DFT results

* Y8CuGe5 [I-4]: r²SCAN average Y Bader charge 1.58 e, average Cu Bader charge -1.80 e, average Ge Bader charge -2.17 e
* V2WTe6 [C2/m]: r2SCAN+rVV10 max. atomic-sphere spin moment ms 1.44 Bohr magnetons
* La12Fe6Ge [Im-3]: r²SCAN number of 5d electrons per lanthanum atom in filled states 2.3, DOS-weighted average of E − EF over occupied La 5d states -1.46 eV, number of 4f electrons per lanthanum atom in filled states 0.1, DOS-weighted average of E − EF over occupied La 4f states -1.12 eV, number of 3d electrons per iron atom in filled states 6.8, DOS-weighted average of E − EF over occupied Fe 3d states -2.25 eV
* Sr2Pd3Ag [P63/mmc]: r²SCAN calculated energy band gap 0.00 eV
* Sc4Sn2CN [P-3m1]: r²SCAN number of 3d electrons per scandium atom in filled states 1.7, DOS-weighted average of E − EF over occupied Sc 3d states -2.43 eV, number of 5s electrons per tin atom in filled states 1.5, DOS-weighted average of E − EF over occupied Sn 5s states -7.27 eV, number of 5p electrons per tin atom in filled states 2.9, DOS-weighted average of E − EF over occupied Sn 5p states -2.64 eV
* LaNi2Pt [R-3m]: r²SCAN DOS(EF) 0.86 per eV per atom
* Ca8RhZn2 [C2/m]: r²SCAN ε2^inter(0.5 eV) 72, ε2^inter(0.75 eV) 41, ε2^inter(1 eV) 24, ε2^inter(1.25 eV) 18, ε2^inter(1.5 eV) 14, ε2^inter(2 eV) 9.4
* GaSeF [Pnnm]: HSE06 calculated direct gap Eg^dir 3.74 eV, calculated band gap including spin-orbit coupling 3.68 eV